{"compound": "VPt3Se8", "space_group": "#10", "system": "point defect Pt(Se)^{0} (site 1 of 4), 24-atom cell", "method": "rVV10", "mean radial shift ⟨Δr⟩ of the defect's first neighbours (negative if inward) [Å]": -0.045, "maximum atomic displacement in the host lattice [Å]": 0.170}
{"compound": "Pd5Au2Al", "space_group": "I4/mmm", "system": "neutral Al vacancy, 32-atom cell, from the pure elements", "method": "DFT (PBEsol)", "defect formation enthalpy ΔHf [eV]": 4.34}
{"compound": "Cd2Ge2PBi2As", "space_group": "C2", "method": "AM05", "remark": "doubtful: it includes the strain energy of another functional's geometry", "formation energy per atom [eV per atom]": 0.12}
{"compound": "Sn3Te", "space_group": "#123", "system": "point defect Sb(Sn) (next to 4 Sn and 2 Te), 1 in 24", "method": "AM05", "DOS within ~0.4 eV of EF [states/eV per atom]": 0.459}
{"compound": "AsSBr", "space_group": "#11", "method": "DFT-LDA", "remark": "doubtful: it includes the strain energy of another functional's geometry", "formation energy per atom [eV per atom]": -0.47}
{"compound": "SrZnSbF", "space_group": "#129", "system": "point defect Zn(Sb)^{0}, 32-atom cell, from the pure elements", "method": "r2SCAN meta-GGA", "remark": "doubtful", "defect formation enthalpy ΔHf [eV]": 2.06}
{"compound": "AgCu3In", "space_group": "#2", "system": "point defect Va(Cu)^{0} (site 3 of 4), 30-atom cell, from the pure elements", "method": "HSE06 hybrid DFT", "remark": "doubtful: it includes the strain energy of another functional's geometry", "defect formation enthalpy ΔHf [eV]": 0.55}
{"compound": "WSTe", "system": "neutral W-on-Te antisite in a sheet, 48-atom cell", "method": "r2SCAN+rVV10", "net spin magnetisation per cell [Bohr magnetons]": 2, "largest single-site spin moment (m_max) [Bohr magnetons]": 1.154}
{"compound": "Rh4CuZnGa2", "space_group": "#123", "system": "point defect In(Ga) (site 2 of 2), 1 in 8", "method": "r2SCAN meta-GGA", "unit-cell parameter a [Å]": 4.230, "unit cell dimension c [Å]": 5.992, "average bond length at the dopant site (8 nearest neighbors) [Å]": 2.663, "per-atom volume change ΔV/V0 [%]": 1.503}
{"compound": "Mn2ZnC(11-20) slab", "space_group": "#160", "system": "5.6 Å film", "method": "DFT (PBEsol)", "WF [eV]": 4.20}
{"compound": "InGa2BAs4", "space_group": "#160", "system": "point defect Hg(In), 1 in 4", "method": "r2SCAN meta-GGA", "DOS within ~0.4 eV of EF [states/eV per atom]": 0.089}
{"compound": "MgMoSe4", "space_group": "#13", "method": "PET-OMAD-S (machine-learned potential)", "formation energy per atom [eV per atom]": -0.46}
{"compound": "Pb3Se2Te", "space_group": "P2/m", "system": "(110) surface, 3.8 Å film", "method": "HSE06 hybrid DFT", "calculated bandgap energy [eV]": 0.81}
{"compound": "V3CrPt4", "space_group": "#139", "method": "r2SCAN meta-GGA", "remark": "doubtful", "magnetic moment per atom [Bohr magnetons per atom]": 0.19}
{"compound": "TaMoSi", "space_group": "#189", "method": "r2SCAN meta-GGA", "unit-cell parameter a [Å]": 6.911, "unit cell dimension c [Å]": 3.314, "mass density [g/cm³]": 11.08, "mean nearest-neighbour (NN) spacing [Å]": 2.556, "minimum interatomic distance [Å]": 2.441}
{"compound": "TiWB2", "space_group": "Pmc21", "method": "DFT (PBEsol)", "DOS within ~0.2 eV of EF [states/eV per atom]": 0.189, "isotropic shear modulus μ (Hill approximation) [GPa]": 237.7, "polycrystalline Young's modulus (Hill) [GPa]": 562.9, "Poisson's ratio (Voigt–Reuss–Hill average)": 0.184, "polycrystalline longitudinal elastic wave velocity vl [km/s]": 7.687, "isotropic aggregate VS [km/s]": 4.783}
{"compound": "CoPt2Ni4", "space_group": "#2", "method": "r2SCAN meta-GGA", "volume per atom [A^3/atom]": 12.2}
{"compound": "Pt2Ni3CuAl6", "space_group": "#38", "system": "point defect Ni(Al)^{0} (next to 6 Al, 2 Cu, 2 Ni and 4 Pt), 24-atom cell", "method": "r2SCAN meta-GGA", "DOS within ~0.4 eV of EF [states/eV per atom]": 0.401}
{"compound": "TiWP2", "space_group": "P-3m1", "system": "Zr substituting for W, 1 in 9", "method": "r2SCAN+SOC", "DOS within ~0.4 eV of EF [states/eV per atom]": 0.480}
{"compound": "MoGe2O6(001) slab", "space_group": "#15", "system": "10.6 Å film", "method": "r2SCAN meta-GGA", "magnetic moment per atom [Bohr magnetons per atom]": 0.11}
{"compound": "Cu2ZnCl4(101) slab", "space_group": "#121", "system": "14.2 Å film", "method": "r2SCAN meta-GGA", "calculated Eg (direct) [eV]": 2.013}
{"compound": "TaMoS3Se", "space_group": "P3m1", "system": "neutral Mo-on-S antisite (site 3 of 6), 36-atom cell", "method": "r2SCAN+rVV10", "mean radial shift ⟨Δr⟩ of the defect's first neighbours (negative if inward) [Å]": -0.205, "maximum atomic displacement in the host lattice [Å]": 0.385}
{"compound": "Ba3HfTi2O9", "space_group": "#164", "system": "point defect Va(Ba)^{0} (site 2 of 2), 30-atom cell, from the pure elements", "method": "DFT (PBEsol)", "defect formation enthalpy ΔHf [eV]": 8.97}
{"compound": "Y6Sb5Se", "space_group": "C2/m", "method": "MS-PBEl", "DOS within ~0.4 eV of EF [states/eV per atom]": 0.215}